Computed values

thortveitite-structured Y₂Si₂O₇ (110)/Sb (0001) interface
functional: r2SCAN+rVV10
remark: this method failed a lab check: a work of adhesion's change between two substrates
separation work: 0.32 J m⁻²
work of adhesion Wad (at most 2γ_metal): 0.32 J m⁻²
equilibrium wetting angle θeq: 87 °

NaₓAg₁₋ₓNbO₃ (x = 0.5)/YGaₓLu₁₋ₓO₃ (x = 0.75) heterojunction (substrate: NdGaO₃(001))
functional: a dielectric-dependent hybrid with spin–orbit coupling
band offset VBM(Na₀.₅Ag₀.₅NbO₃) − VBM(YGa₀.₇₅Lu₀.₂₅O₃): 0.735 eV
theoretical Eg(Na₀.₅Ag₀.₅NbO₃): 2.391 eV
theoretical Eg(YGa₀.₇₅Lu₀.₂₅O₃): 6.162 eV

Pnnm NiSb2(110) on P212121 As2O5(101)
functional: r2SCAN+rVV10 with HSE06 band edges
remark: this method failed a lab check: a barrier's change between two metals on one substrate
φBn: 0.44 eV
φBp: 3.35 eV

V2AlC on α-Ga2O3(0001)
functional: r2SCAN with HSE06 band edges
remark: this method failed its lab check
φBn: 0.78 eV
φBp: 3.84 eV

crystalline Ti₃MoN₄ gate on amorphous ZrO₂, interfacial oxygen 7 nm⁻²
functional: r2SCAN
remark: a learned potential made the glass; this method failed its lab check
effective workfunction Φ_eff: 5.088 eV

P21/c Ba2Bi2O5(011) on Fm-3m RbH(100)
functional: r2SCAN+rVV10 with HSE06 band edges
band offset VBM(Ba₂Bi₂O₅) − VBM(RbH): -0.20 eV
band offset CBM(Ba₂Bi₂O₅) − CBM(RbH): -1.37 eV

Pt₃Te₄ (0001)/ZrSiO₄ (100) contact
functional: r2SCAN+rVV10 with HSE06 band edges
remark: this method failed a lab check: a barrier's change between two metals on one substrate
φBn: 2.32 eV
φBp: 4.17 eV

interface between Nb₂AlC and AlGaN₂ (0001̄)
functional: r2SCAN
energy per unit interface area: -0.47 J m⁻²